Fe2Co3Ga in P-3m1; DFT (r2SCAN); magnetization M: 1.67 μB/atom
Ti2CAs in P6_3/mmc; DFT (r2SCAN); spin polarization of the current (negative for minority spin): 0.00 %; lowest Drude plasma frequency in any crystal direction: 3.72 eV; largest principal value of the plasma frequency tensor: 4.95 eV; ρλ product: 11.2 10⁻¹⁶ Ω m²; best-axis ρλ product: 7.4 10⁻¹⁶ Ω m²; worst-axis ρλ product: 14.9 10⁻¹⁶ Ω m²
Ca2ScO3 in P-3m1, (01-12) surface; r2SCAN+rVV10; surface energy per unit area: 0.92 J m⁻²
L12 TiRh3; DFT (r2SCAN); E_form: -0.67 eV/atom
ZnMnFe4O8(100) in F-43m; r2SCAN+U; surface energy per unit area: 1.21 J m⁻²
TmIn(BO3)2 in R-3; harmonic phonons in HSE06 (as a correction to r2SCAN's); average vibrational frequency calculated with the HSE06 hybrid functional: 517 1/cm; ZPE (HSE06): 96.2 meV/atom; phonon ω_min over cell-doubling q (HSE06, < 0 if imaginary): 65 1/cm; upper limit of the HSE06 phonon spectrum: 1400 1/cm
Ag3Te2S(132) in Cmcm; r2SCAN+rVV10; electron work function: 5.46 eV
La4B2N5 in C2/m; r2SCAN with the coupling to phonons; electronic heat capacity coefficient calculated with r2SCAN, after any correction for spin-orbit interaction: 3.51 mJ/(mol K²)